First-principles data

formula; space group; system; method; remark; result
adsorbate-free W(110); -; "Mo atom (in Cl4Mo; bonded to 4 Cl, and to 2 W of the surface) of the adsorbed product of the step MoCl5 → MoCl4* + Cl*, coverage 0.88 per nm²"; PBEsol ΔSCF on r2SCAN+rVV10 geometries; "not checked against measurements; the product may have lower forms; less sure for a transition metal in a compound"; Mo 3d5/2 core-level shift vs. Mo bonded to 6 C in gaseous molybdenum hexacarbonyl (adsorbate-free surface work function added) -2.08 eV
O vacancy near the SiO2/Si3N4 interface; -; 0.2 Å into the amorphous Si3N4 from interface 1, at a site bonded to 2 Si; TASK; "one site in one model; shallow levels aren't counted; the carrier is trapped on other atoms nearby"; "equilibrium trap charge state with EF at Ev of a-Si3N4 0.00 e; most stable charge state when EF lies at the CBM of a-Si3N4 -1 e"
amorphous ZrO2; -; reaction Zr-O + NH3 → Zr-NH2 + H-O of one molecule with one Zr-O bond, at one 2.02 Å bond picked as typical, with the attacked Zr bonded to 7 O, and the leaving O to 3 Zr at angles of 107° and 145° to the bond; rev-vdW-DF2 on r2SCAN+rVV10 geometries; "not checked against measurements; a learned potential made the glass; other bonds change too; the search is unsure in glasses with a metal"; energy of the unreacted molecule adjacent to the bond vs. the isolated molecule and guest-free glass 2.04 eV
amorphous InGaZnO4 of low density (4.75 g/cm³); -; "In atom (bonded to 4 O; to 5 O without the defect; 2.57 Å from the defect) at an O vacancy (charge 0; the missing O was bonded to 2 In, 1 Ga and 1 Zn; nearest metals Zn at 1.8 Å, Ga at 1.9 Å, In at 2.6 Å, In at 2.6 Å and Ga at 3.3 Å)"; DFT-r2SCAN; "not checked against measurements; a learned potential made the glass; with the core hole its sign may differ"; "initial-state In 1s core-level binding energy shift relative to the In average in the defect-free film 0.27 eV; defect-induced initial-state shift in the In 1s binding energy of the same atom 0.28 eV"
oxygen vacancy in 3:2:1 amorphous In-Ga-Zn oxide (In:Ga:Zn cation ratio); -; 174-atom sample no. 7; HSE06 (relaxed in HSE06) + transition-state theory with r2SCAN prefactors; "a learned potential made the glass; not checked against measurements"; "log10 D (cm²/s) at 100 °C, EF at the CBM, with trapping in charge state 0 -16.1; log10 D (cm²/s) at 200 °C, EF at the CBM, with trapping in charge state 0 -13.1; log10 D (cm²/s) at 300 °C, EF at the CBM, with trapping in charge state 0 -11.1; log10 D (cm²/s) at 400 °C, EF at the CBM, with trapping in charge state 0 -9.8"
NiSi; Pnma; free-standing 0.77 nm thick (100) film, 12 atomic layers, both faces Si-terminated and cut 0.87 Å above the next Ni layer, with 5.4 H atoms/nm² adsorbed in an ordered layer on the top face, 300 K, current along [010], by projection on atomic spheres; DFT-r2SCAN; -; "ballistic conductance fraction on the H adatoms 0.4 %; relative contribution of atomic layer 1 from the top (silicon) to the ballistic conductance 5.0 %; relative contribution of atomic layer 2 from the top (nickel) to the ballistic conductance 10.5 %; relative contribution of atomic layer 3 from the top (nickel) to the ballistic conductance 11.7 %; relative contribution of atomic layer 4 from the top (silicon) to the ballistic conductance 2.3 %; relative contribution of atomic layer 5 from the top (silicon) to the ballistic conductance 2.8 %"
Mo_W in free-standing monolayer 2H-WTe2; -; -; rev-vdW-DF2; not checked against measurements; charge-neutral formation energy with respect to bcc molybdenum and bcc tungsten -0.60 eV
NH2 on the Ge(100)-(2×1):Cl surface, one Cl on every dimer atom; -; coverage 0.78 per nm², intact; r2SCAN+rVV10; "not checked against measurements; at best metastable, as a reacted form is lower in r2SCAN+rVV10; a bond of the surface opens"; E_ads (negative for stable adsorption) -1.62 eV
the aqueous equilibrium [MoO(O2)2(H2O)2] ⇌ [MoO(O2)2(OH)(H2O)]⁻ + H⁺; -; ligand, in any protonation state: peroxide; PBE0-D3(BJ)/SMD//B3LYP-D4 with 12 explicit outer waters; "the same calculation in ωB97M-V/SMD missed its lab check; the method's mean absolute error on like measurements is 2.2 log units"; −log Ka at 25 °C 2.0
CF3C(O)2CHC(CF3)O(a) → CHC(CF3)O(a) + CF3C(O)O(a) on the copper (111) surface; -; -; harmonic transition-state theory on r2SCAN+rVV10//rev-vdW-DF2; the same calculation in rev-vdW-DF2 missed its lab check on barriers; "log10(k1/s⁻¹), forward step, T = 200 °C 6.2; log10(k1/s⁻¹), forward step, T = 300 °C 7.4; log10(k1/s⁻¹), forward step, T = 400 °C 8.3; common logarithm of the rate constant of the back reaction in s⁻¹ per site, at 300 °C and unit coverages 3.3"
amorphous In-Zn-O with In:Zn = 1:1; -; O atom (neighbours In at 2.11 Å (which has 5 O), In at 2.13 Å (6 O), In at 2.22 Å (5 O)), defect-free, quenched sample 4, 1 eV broadening, energy scale calibrated to ZnO's measured peak; LAK with a full core hole on r2SCAN geometries; "such values missed their lab check; a learned potential made the glass"; "O K-edge onset energy (σ = 0.25 Mb) 531.24 eV; O K-edge absorption centroid position in the 528–548 eV window 538.04 eV; O K-edge NEXAFS peak position (1st of 4) 532.8 eV; O K-edge XAS peak position (peak 2 of 4) 535.0 eV; energy of the 3rd of 4 peaks in the O K-edge XAS spectrum 540.8 eV; O K-edge NEXAFS peak position (4th of 4) 544.0 eV"
single Pt atom on suspended monolayer h-BN with a six-atom nanopore (one ring missing), 6 rim atoms each saturated by one H; -; -; HSE06+rVV10 on r2SCAN+rVV10 geometries; "the same calculation in r2SCAN+rVV10 missed its lab check; a lower state that displaces an atom of the sheet isn't counted"; "E_sheet + E_free atom − E_sheet+atom at the most stable site 1.72 eV; ΔE at the most stable site, relative to an adatom on the defect-free sheet -0.16 eV"